DFT results

According to MS-B86bl, Mg4Ag3RbSb4 in I4mm (remark: doubtful: the cell and its end members may not have kept one structure) has an enthalpy of mixing ΔH_mix from the P4/nmm end members RbMgSb and AgMgSb of 59.70 meV/atom.